Calculated properties

1. SiHCl₂ adsorbed on the Si-terminated NbSi₂(10-12) surface pre-covered by 6.5 Br nm⁻², 1.53 nm² cell: rev-vdW-DF2 (remark: the surface itself rearranges) shortest bond from adsorbate Cl to surface Nb 2.77 Å, shortest bond from adsorbate Si to surface Si 2.31 Å, longest Cl-Si bond length within the adsorbate 2.13 Å, Si-H bond length within the adsorbate 1.49 Å